{"formula": "GeCl4/(2×2)-O/Ir(111) with a quarter monolayer of fcc-site O", "case": "non-dissociative adsorption, θ = 0.98 nm⁻²", "xc": "r²SCAN+rVV10", "remark": "at best metastable, as a reacted form is lower in r2SCAN+rVV10", "d_min(Cl_ads-Ir_surf) [Å]": 2.40, "d_min(Ge_ads-O_surf) [Å]": 1.93, "maximum change in Ge–Cl bond length upon adsorption [Å]": 0.347}